Simulation summary

Calculations on Zn2SnSe4 in I-42m with a fit to the RPA's screening (on r2SCAN's bands) yield a range-separation parameter of the model dielectric function of 1.20 Å⁻¹.

Calculations on LiScO2 in R-3m with r²SCAN yield an atomic volume of 10.1 Å3/atom.